{"compound": "SmPSe₄", "space_group": "P1̄, triclinic", "method": "r2SCAN+rVV10", "hole effective mass at 10° from the normal to the ac plane [m0]": 0.97, "mh* (22° from c) [m0]": 1.7, "m* of holes at 20° from the normal to (100) [m0]": 7.8}
{"compound": "Hf₂TiS₆", "space_group": "C2/m, monoclinic", "method": "HSE06", "calculated minimum direct energy gap [eV]": 1.34, "calculated band gap with SOC [eV]": 1.28, "calculated smallest direct gap including spin–orbit coupling (SOC) [eV]": 1.31}
{"compound": "CaZrB₄", "space_group": "P6/mmm, hexagonal", "method": "r2SCAN", "450 nm reflectance [%]": 41, "550 nm reflectance [%]": 41, "633 nm reflectance [%]": 33, "650 nm reflectance [%]": 32}
{"compound": "Ti2MoRu", "space_group": "P4/mmm", "method": "r2SCAN", "interband imaginary permittivity ε″ at 3 eV": 22, "interband imaginary permittivity ε″ at 5 eV": 14}
{"compound": "LaAu(CO₃)₂", "space_group": "C2/c, monoclinic", "method": "r2SCAN shifted to the HSE06 gap", "threshold energy for direct absorption of 1 per micrometer [eV]": 5.46, "calculated absorption onset energy minus bandgap [eV]": 0.27, "threshold energy for direct absorption of 10 per micrometer [eV]": 5.63, "linear absorption coefficient (direct transitions, 589 nm) [per μm]": 0.00, "ideal solar cell efficiency for a 0.5 μm thick absorber with direct absorption only [%]": 0.0}
{"compound": "Mg₂Cu₂Al", "space_group": "Immm, orthorhombic", "method": "r2SCAN", "CIE L*": 83, "a* coordinate in CIELAB color space": 2, "b* coordinate in CIELAB colour space": -7, "metric chroma C*ab": 8}
{"compound": "Y₂Cu₃Al₅", "space_group": "Ibam, orthorhombic", "method": "r2SCAN", "volume-specific absorption cross-section σ_abs/V of a small sphere in H₂O (400–700 nm) [μm²/μm³]": 16, "volume-specific absorption cross-section σ_abs/V of a small sphere in H₂O (700–1350 nm) [μm²/μm³]": 7.2}
{"compound": "ScMn6Sn4Ge2", "space_group": "Amm2", "method": "r2SCAN", "average Bader charge of Sc [e]": 1.47, "average Bader charge of Mn [e]": 0.33, "average Bader charge of Sn [e]": -0.60, "average Bader charge of Ge [e]": -0.53}
{"compound": "Ba₂Fe₃O₈", "space_group": "P1̄, triclinic", "method": "r2SCAN+U", "⟨V_Bader⟩(Ba) [Å3]": 23.8, "⟨V_Bader⟩(Fe) [Å3]": 7.6, "⟨V_Bader⟩(O) [Å3]": 14.0}
{"compound": "LiSi₂As₃", "space_group": "Cc, monoclinic", "method": "r2SCAN", "average Bader charge of Li [e]": 0.85, "average Bader charge of Si [e]": 1.24, "average Bader charge of As [e]": -1.11}
{"compound": "Tl₂MnZr₂S₆", "space_group": "C2/m, monoclinic", "method": "r2SCAN+rVV10", "thallium 6s occupation number per atom": 1.9, "DOS-weighted average of E − E_VBM over occupied Tl 6s states [eV]": -4.56, "thallium 6p occupation number per atom": 0.9, "manganese 3d occupation number per atom": 5.3, "DOS-weighted average of E − E_VBM over occupied Mn 3d states [eV]": -2.66, "zirconium 4d occupation number per atom": 2.6}
{"compound": "AuNbS₂", "space_group": "P6₃/mmc, hexagonal", "method": "HSE06", "calculated minimum direct energy gap [eV]": 1.12, "calculated band gap with SOC [eV]": 0.16, "calculated smallest direct gap including spin–orbit coupling (SOC) [eV]": 1.13}
{"compound": "Pb₂EuSbO₆", "space_group": "R3̄, rhombohedral", "method": "r2SCAN", "in-plane (ab) hole effective mass [m0]": 2.4, "c-axis hole effective mass [m0]": 2.5}
{"compound": "CaLaY₂Te₄", "space_group": "P2/m, monoclinic", "method": "r2SCAN+rVV10", "lanthanum 5d occupation number per atom": 2.3, "lanthanum 4f occupation number per atom": 0.2, "La 4f-band center vs. EF (occupied states) [eV]": -2.07, "yttrium 4d occupation number per atom": 2.2, "tellurium 5s occupation number per atom": 1.6, "Te 5s-band center vs. EF (occupied states) [eV]": -12.67}
{"compound": "Ac2Ge2O7", "space_group": "P1", "method": "r2SCAN", "calculated smallest direct gap including spin–orbit coupling (SOC) [eV]": 4.11}
{"compound": "Tl2Bi2NpS6", "space_group": "C2/m", "method": "r2SCAN+rVV10 shifted to the HSE06 gap", "refractive index (589 nm, 32° from c)": 2.98, "refractive index at 589 nm in a direction 14° from the a axis": 3.15, "refractive index n along [010] at λ = 589 nm": 3.16}
{"compound": "MgSc2S3", "space_group": "P-3m1", "method": "r2SCAN", "Sc-3d N(EF) per eV per Sc atom": 0.92, "S-3p N(EF) per eV per S atom": 0.031}
{"compound": "ScCo₈", "space_group": "I4/mmm, tetragonal", "method": "r2SCAN", "CIE L*": 81, "a* coordinate in CIELAB color space": 1, "b* coordinate in CIELAB colour space": 1, "metric chroma C*ab": 2}
{"compound": "BiCmI₆", "space_group": "C2, monoclinic", "method": "HSE06", "calculated minimum direct energy gap [eV]": 3.62, "calculated band gap with SOC [eV]": 2.65}
{"compound": "IrPt3Zn4", "space_group": "P4/mmm", "method": "r2SCAN", "real part of the dielectric function at 633 nm": -7.8, "imaginary part of the relative permittivity at 633 nm": 15}
{"compound": "ScPt3Ge2", "space_group": "C2/m", "method": "r2SCAN", "enthalpy of formation [eV/atom]": -0.77}
{"compound": "barium gallate", "space_group": "C2, monoclinic", "method": "r2SCAN", "elastic constant C11 [GPa]": 156, "elastic constant C12 [GPa]": 55.3, "elastic constant C13 [GPa]": 60.8, "elastic constant C22 [GPa]": 50.3, "elastic constant C23 [GPa]": 36.5, "elastic constant C33 [GPa]": 85.5}
{"compound": "KPuVBr₆", "space_group": "P3̄1c, trigonal", "method": "HSE06", "calculated energy gap [eV]": 2.71}
{"compound": "Ba₂AuGa₃Ge₄", "space_group": "P4̄m2, tetragonal", "method": "r2SCAN", "unscreened Drude ħω_p [eV]": 4.70, "lowest bare plasma energy over all polarisations [eV]": 1.54, "lowest-energy plasmon [eV]": 12.26, "opaque-surface solar absorptance α_sol [%]": 40, "visible light transmission (VLT) through a 10 nm film [%]": 20, "width of the hyperbolic region [eV]": 0.35}